First-principles data

formula & space group & method & RI (λ = 589 nm, close to the ac-plane normal) & real part of the refractive index at 589 nm with the electric field 39° off the a axis & n (λ = 589 nm, E at 39° to c) \\
\hline
triclinic NiTiO$_{3}$ & P1, No. 1 & r2SCAN+U shifted to the HSE06 gap & 2.28 & 2.37 & 2.39 \\